First-principles data

[rev-vdW-DF2] H2 adsorbed on Ru(10-15) precovered with 14.8 H per nm², 1.35 nm² cell (remark: an adsorbed state may be short-lived; it may split as it lands; the layer has a lower arrangement that the search missed): net charge of the adsorbed species by Bader analysis = -0.02 e, adsorption-induced work function shift Δφ = -0.25 eV, ω_max of the adsorbate (harmonic) = 2532 cm⁻¹
[r²SCAN+rVV10] SiMe3(OMe) adsorbed on Si(111), with one H on each top Si atom, coverage 0.87 per nm², intact: net charge of the adsorbed species by Bader partitioning = -0.02 e, vacuum level shift ΔE_vac due to adsorption = -0.26 eV
[rev-vdW-DF2] CF adsorbed on Pt(111): net charge of the adsorbed species by Bader analysis = -0.16 e, ΔWF on adsorption, 1.29 nm² per adsorbate = -0.01 eV, ω_max of the adsorbate (harmonic) = 1127 cm⁻¹
[r²SCAN+rVV10] EtSH adsorbed on α-quartz SiO2(10-10) with 7.6 vicinal silanols per nm², coverage 0.76 per nm², intact: net charge of the adsorbed species by Bader partitioning = 0.07 e, vacuum level shift ΔE_vac due to adsorption = -0.31 eV
[rev-vdW-DF2] atomic chlorine on the silicon-terminated (112) face of tetragonal WSi2 precovered with fluorine at 14.5 atoms/nm², 1.24 nm² cell (remark: the surface itself rearranges; the layer rearranges into a lower form than its reference; the layer has a lower arrangement that the search missed; may include a further rebuilding of the surface): net charge of the adsorbed species by Bader analysis = -0.64 e, adsorption-induced work function shift Δφ = -0.04 eV, ω_max of the adsorbate (harmonic) = 322 cm⁻¹
[rev-vdW-DF2] HfCp2(NH)Cl2 adsorbed on Hf/N-terminated HfN(100): net charge of the adsorbed species by Bader analysis = -1.47 e, ΔWF on adsorption, 1.54 nm² per adsorbate = 0.07 eV, ω_max of the adsorbate (harmonic) = 3385 cm⁻¹
[r²SCAN+rVV10] WCl5 adsorbed on Si0.5Ge0.5(100)-(2×1), with one Cl on each dimer atom, coverage 0.82 per nm², intact (remark: one random arrangement of the alloy): net charge of the adsorbed species by Bader partitioning = 0.00 e, vacuum level shift ΔE_vac due to adsorption = 0.18 eV, adsorbate spin magnetic moment from Hirshfeld partitioning (absolute value) = 1.00 μB
[r²SCAN+rVV10] EtSH adsorbed on bare Ge(111), with adatoms and rest atoms (2×2), coverage 0.60 per nm², intact (remark: a bond of the surface opens): net charge of the adsorbed species by Bader partitioning = 0.14 e, vacuum level shift ΔE_vac due to adsorption = -0.53 eV
[rev-vdW-DF2] IrCl3 on the (111) surface of iridium precovered with 21.3 boron atoms per nm², 1.03 nm² cell (remark: the surface itself rearranges; it may split as it lands; the search may have missed a lower arrangement of the layer): net charge of the adsorbed species by Bader analysis = -1.68 e, adsorption-induced work function shift Δφ = 0.51 eV, ω_max of the adsorbate (harmonic) = 345 cm⁻¹
[rev-vdW-DF2] Si2H6 adsorbed on (112)-oriented, Si-terminated tetragonal MoSi2 after prior adsorption of 16.9 F atoms/nm², 1.24 nm² cell (remark: the surface itself rearranges; the layer has a lower arrangement that the search missed; may include a further rebuilding of the surface): net charge of the adsorbed species by Bader analysis = 0.04 e, adsorption-induced work function shift Δφ = -0.12 eV, ω_max of the adsorbate (harmonic) = 2172 cm⁻¹
[rev-vdW-DF2] CH2 adsorbed on Mo(321) precovered with 7.2 CH3 per nm², 1.11 nm² cell (remark: the search may have missed a lower arrangement of the layer): net charge of the adsorbed species by Bader analysis = -0.81 e, adsorption-induced work function shift Δφ = -0.04 eV, ω_max of the adsorbate (harmonic) = 2979 cm⁻¹
[rev-vdW-DF2] Al(CH3CH(CH2)CH3)3 adsorbed on Al-terminated RuAl(100) precovered with 1.9 Me-amd per nm², 1.61 nm² cell, Me-amd: N,N'-dimethylacetamidinate: net charge of the adsorbed species by Bader analysis = -0.50 e, adsorption-induced work function shift Δφ = 0.28 eV, ω_max of the adsorbate (harmonic) = 3032 cm⁻¹
[r²SCAN+rVV10] H2(ads) on clean Ni(111), coverage 1.20 per nm², intact (remark: partly dissociated, with a bond stretched by over 18%; at best metastable, as a reacted form is lower in r2SCAN+rVV10): net charge of the adsorbed species by Bader partitioning = -0.04 e, ΔWF on adsorption = -0.27 eV, adsorbate spin magnetic moment from Hirshfeld partitioning (absolute value) = 0.00 μB
[rev-vdW-DF2] adsorbed RhCl on RhAl(110) (mixed Al/Rh termination, AlCl precoverage 5.9 nm⁻²), 1.01 nm² cell (remark: an adsorbed state may be short-lived): net charge of the adsorbed species by Bader analysis = -2.13 e, adsorption-induced work function shift Δφ = 0.22 eV, ω_max of the adsorbate (harmonic) = 313 cm⁻¹
[r²SCAN+rVV10] SiMe3Cl adsorbed on GaN(10-10), with one F on each top Ga and one H on each top N, coverage 1.01 per nm², intact (remark: at best metastable, as a reacted form is lower in r2SCAN+rVV10): net charge of the adsorbed species by Bader partitioning = 0.05 e, vacuum level shift ΔE_vac due to adsorption = -0.87 eV
[rev-vdW-DF2] Ni(dmap)2 adsorbed on Ni/Si-terminated NiSi(111) precovered with 3.9 I per nm², 1.54 nm² cell, dmap: 1-dimethylamino-2-propoxide: net charge of the adsorbed species by Bader analysis = -1.56 e, adsorption-induced work function shift Δφ = -0.87 eV, ω_max of the adsorbate (harmonic) = 3065 cm⁻¹